Calculated properties

* sinoite (Si2N2O), nitrogen antisite on the oxygen site adjacent to a substitutional boron impurity at the silicon site (N(O)–B(Si)), +1 charge state, S = 1/2, symmetry close to C1: DD-PBE0 on HSE06 geometries total net spin on boron atoms 0.00 electrons, total net spin on nitrogen atoms 0.95 electrons, total net spin on oxygen atoms 0.01 electrons, total net spin on silicon atoms 0.04 electrons
* wurtzite GaN (P63mc), B on Ga's site next to interstitial Ga, charge 0, spin 1/2, about Cs symmetry: HSE06 total net spin on boron atoms 0.21 electrons, total net spin on gallium atoms 0.27 electrons, total net spin on nitrogen atoms 0.52 electrons
* α-quartz SiO2, substitutional zirconium impurity at the silicon site adjacent to a substitutional boron impurity at the silicon site (Zr(Si)–B(Si)), 0 charge state, S = 1/2, symmetry close to C1: r²SCAN on HSE06 geometries total net spin on boron atoms -0.01 electrons, total net spin on oxygen atoms 1.01 electrons, total net spin on silicon atoms 0.00 electrons, total net spin on zirconium atoms 0.00 electrons
* hexagonal BN, missing boron atom adjacent to a substitutional carbon impurity at the boron site (V(B)–C(B)), charge state 0, total spin S = 1, near-Cs symmetry, experimental lattice constants: r²SCAN on HSE06 geometries (remark: not fully relaxed) total net spin on boron atoms 0.02 electrons, total net spin on carbon atoms -0.01 electrons, total net spin on nitrogen atoms 1.99 electrons
* 4H-SiC, substitutional sulfur impurity at the carbon site adjacent to a substitutional boron impurity at the silicon site (S(C)–B(Si)), 4H, charge state 0, spin 1/2, hh configuration on C and Si sites, near-Cs symmetry: HSE06 (remark: the cell is far too small for this state; sensitive to the k-mesh) total net spin on boron atoms 0.00 electrons, total net spin on carbon atoms 0.25 electrons, total net spin on sulfur atoms 0.02 electrons, total net spin on silicon atoms 0.73 electrons
* HfSiO4 (I41/amd), B on Si's site next to B on Si's site, charge -1, spin 1/2, about C1 symmetry: r²SCAN on HSE06 geometries (remark: this charge is never the stable one) total net spin on boron atoms -0.02 electrons, total net spin on hafnium atoms -0.02 electrons, total net spin on oxygen atoms 1.04 electrons, total net spin on silicon atoms 0.00 electrons
* zinc-blende InP, hydrogen in an interstitial position adjacent to a substitutional boron impurity at the indium site (H(i)–B(In)), charge state 0, total spin 1/2, approximate point group C3v: DD-PBE0 on HSE06 geometries (remark: this charge is never the stable one) total net spin on boron atoms 0.13 electrons, total net spin on hydrogen atoms 0.12 electrons, total net spin on indium atoms 0.09 electrons, total net spin on phosphorus atoms 0.66 electrons